Calculated properties

Compound & Space group & System & Method & Remark & Result & experiment \\
\hline
MgMnNiAl & F-43m & - & DFT-r2SCAN & - & largest atomic moment 3.73 μB; magnetisation 0.83 T; size of the spin polarisation at Fermi level 100 %; lead of parallel spins over the best other order 214 meV per magnetic atom & - \\
AlGaNi2 & Fm-3m, cubic & - & DFT-r2SCAN & - & net moment 0.00 μB per atom & - \\
cubic perovskite BaRuO3 & Pm-3m & double counting: following, bands: r2scan, kelvin: 600 & r²SCAN+DMFT at 600 K with no U on the anions & with mostly assumed scattering & paramagnet's electronic thermal conductivity at 600 K by DMFT 22.6 W/(m K) & - \\
N8ScZr7 & P-6m2, hexagonal & - & r²SCAN+rVV10 & - & shear modulus 156 GPa; Young's modulus 389 GPa & - \\
potassium sodium niobate & R3, rhombohedral & - & DD-r²SCANH with spin-orbit coupling & - & excess of the least direct gap over the band gap by DD-r2SCANH 0.00 eV & - \\
Ba2O9Re2 & P212121, orthorhombic & (111) surface plane & DFT-PBEsol & - & surface energy 0.39 J/m² & - \\
CdGaInP4Sn & I-4, tetragonal & - & HSE06+D3 & - & volume 23.2 Å³ per atom & - \\
ferric oxide & C2/m, monoclinic & wavelength: 206 & HSE06 with independent particles & - & absorption coefficient at 206 nm on HSE06's bands 79.43 per μm; electronic permittivity by independent particles on HSE06's bands 4.64; Abbe number on HSE06's bands 15.0 & Fe2O3 (α, R-3c): electronic permittivity = 7 (in the basal plane, 298 K, infrared-active phonon modes) \\
Pb3WO6 & R3 & - & HSE06, of the electrons alone, at long wavelengths & - & birefringence 0.169; refractive index 2.321 & - \\
AlO6VW & Cmmm, orthorhombic & - & r²SCAN+U & - & energy of formation -2.63 eV per atom & - \\
Ga4Ge7K4Sn12 & P-43n, cubic & - & DFT-r2SCAN & - & shear modulus 27 GPa; Young's modulus 68 GPa & - \\
CaN8Y7 & Fm-3m, cubic & spin-orbit: if heavy & r²SCAN with the coupling to phonons & - & Sommerfeld coefficient γ in r2SCAN, with any correction for spin-orbit coupling 17.18 mJ/(mol K²) & - \\
half-Heusler AlGeLi & - & (331) surface plane & DFT-r2SCAN & may be polar & surface energy 0.91 J/m² & - \\
selenium dioxide & Pna21, orthorhombic & - & r²SCAN+rVV10 & - & shear modulus 16 GPa; Young's modulus 39 GPa & - \\
actinium oxide & Pnma, orthorhombic & - & DFT-HSE06 & - & calculated band gap 3.93 eV & - \\
As3Pd4Sb & P-6m2, hexagonal & (11-21) surface plane & DFT-PBEsol & - & work function 4.76 eV & - \\